First-principles data

| crystal | space group | method | formation energy from the elements [eV atom⁻¹] |
|---|---|---|---|
| SmInO3 | P6_3cm | DFT-r2SCAN | -2.81 |